DFT results

| compound | symmetry | system | method | remark | result | experimental value |
|---|---|---|---|---|---|---|
| TaNi5 | P-62m | - | rSCAN | - | density of states within about 0.2 eV of the Fermi level 0.758 states/eV per atom | - |
| Ti5N4 | I4/m | lattice parameters set to Hf5N4 values | GGA-PBEsol | - | density of states within about 0.2 eV of the Fermi level 0.521 states/eV per atom | - |
| Nb2RuCo3 | R-3m | - | rMS-RPBEl | - | density of states within about 0.2 eV of the Fermi level 1.432 states/eV per atom | - |
| HfFe5B2 | Immm | - | r²SCAN | - | density of states within about 0.2 eV of the Fermi level 0.331 states/eV per atom; spin polarisation near the Fermi level 2.29 %; largest spin moment on one atom 2.419 μB | - |
| Hf5Pt4Au | P4/mmm | lattice parameters set to Ti5Pt4Au values | HLE17 | - | density of states within about 0.2 eV of the Fermi level 0.729 states/eV per atom | - |
| PtCu3 | P4/nmm | (001) plane strained biaxially by +2.4% | LDA | - | density of states within about 0.2 eV of the Fermi level 0.486 states/eV per atom | - |
| Co2AgAl | P4/mmm | lattice parameters set to Co2CuAl values | r²SCAN | - | density of states within about 0.2 eV of the Fermi level 0.702 states/eV per atom; mean Fermi velocity 2.770 10⁵ m/s; spin polarisation near the Fermi level -66.36 %; largest spin moment on one atom 1.280 μB | - |
| CsHfBr3 | P63/mmc | - | LDA | - | density of states within about 0.2 eV of the Fermi level 0.526 states/eV per atom | - |
| Sc4Sb3Se | Cmmm | - | BEEF-vdW | - | density of states within about 0.2 eV of the Fermi level 0.343 states/eV per atom | - |
| Br | Immm | - | rev-vdW-DF2 | - | density of states within about 0.2 eV of the Fermi level 0.685 states/eV per atom; mean Fermi velocity 6.856 10⁵ m/s; energy relative to the Cmce structure 80.67 meV/atom | - |
| MgSnBi2 | P4/mmm | on the lattice of CdSnBi2 | HSE | doubtful | density of states within about 0.2 eV of the Fermi level 0.429 states/eV per atom; mean Fermi velocity 9.968 10⁵ m/s | - |
| Li | Fm-3m | - | r2SCAN-L | - | density of states within about 0.2 eV of the Fermi level 0.482 states/eV per atom; mean Fermi velocity 8.054 10⁵ m/s; energy relative to the bcc structure -12.43 meV/atom | - |
| TaPdTe4 | Cm | (100) plane strained biaxially by -1% | r2SCAN+rVV10 | - | density of states within about 0.2 eV of the Fermi level 0.550 states/eV per atom; energy relative to the unstrained cell 1.669 meV/atom; mean in-plane stress, positive in tension -1.002 GPa | - |
| Mn3Ge | Pm-3m | +1.5% shear strain between [001] and [110] | r²SCAN | - | density of states within about 0.2 eV of the Fermi level 0.609 states/eV per atom; mean Fermi velocity 2.738 10⁵ m/s; spin polarisation near the Fermi level -38.28 %; largest spin moment on one atom 3.105 μB | unstrained Mn3Ge (D0_19, P63/mmc): ordered moment 2.4 μB (for Mn, 77 K, composition Mn3.4Ge) |
| ordered SnS1.5Te0.5 | P3m1 | [1-100] axis strained uniaxially by -3% | PBEsol+D3(BJ) | - | density of states within about 0.2 eV of the Fermi level 0.288 states/eV per atom | - |
| Sr4Tl2Ge2BiAs | Pm | - | WC | - | density of states within about 0.2 eV of the Fermi level 0.137 states/eV per atom | - |
| Ru2IrCo3Ni2 | Pmmm | (001) plane strained biaxially by +1.5% | OFR2 | - | density of states within about 0.2 eV of the Fermi level 1.089 states/eV per atom; spin polarisation near the Fermi level -10.49 %; largest spin moment on one atom 1.735 μB | - |
| CoNi2In3 | P-3m1 | - | PBEsol+SOC | - | density of states within about 0.2 eV of the Fermi level 0.716 states/eV per atom; largest spin moment on one atom 0.519 μB; largest orbital moment on one atom, in size 0.056 μB | - |
| LaZn3Al | I4mm | +0.8% uniaxial strain along [110] | HSE | - | density of states within about 0.2 eV of the Fermi level 0.318 states/eV per atom | - |
| Zr4CrN5 | R-3m | uniaxial strain ∥ [0001]: +3.6%, transverse dimensions constant | GGA-PBEsol | doubtful | density of states within about 0.2 eV of the Fermi level 0.308 states/eV per atom; largest spin moment on one atom 2.207 μB; energy relative to the unstrained cell 17.66 meV/atom | - |
| Sc5Ag4Zn | P4/mmm | -4.5% uniaxial strain along [110], other dimensions held | HSE | - | density of states within about 0.2 eV of the Fermi level 0.553 states/eV per atom; uniaxial stress, positive in tension -7.013 GPa | - |
| Cu3Ag2Sn | Amm2 | [100] axis strained uniaxially by +1.2% | GGA-PBEsol | - | density of states within about 0.2 eV of the Fermi level 0.296 states/eV per atom; energy relative to the unstrained cell 0.508 meV/atom; uniaxial stress, positive in tension 0.826 GPa | - |
| Ag2Al | Cmmm | [010] axis strained uniaxially by -1% | rMS-RPBEl | - | density of states within about 0.2 eV of the Fermi level 0.256 states/eV per atom | - |
| Cu2RhCl6 | R-3 | - | GGA-PBEsol | - | density of states within about 0.2 eV of the Fermi level 0.860 states/eV per atom; spin polarisation near the Fermi level -75.45 %; largest spin moment on one atom 0.226 μB | - |